First-principles data

Formula & Space group & System & Functional & Result \\
\hline
Al$_{3}$B$_{5}$N$_{8}$ & Pmm2, No. 25 & under 6 GPa & rev-vdW-DF2 & lattice constant a 2.690 angstrom; cell length b 5.676 angstrom; lattice constant c 9.667 angstrom; D$_{calc}$ 2.779 g/cm3; mean nearest-neighbour distance 1.520 angstrom; minimum distance from N to its nearest neighbors 1.378 angstrom \\
PbHgTe$_{2}$ & R$\bar{3}$m, No. 166 & under 1 GPa & r²SCAN & calculated band gap E$_{g}$ 0.00 eV \\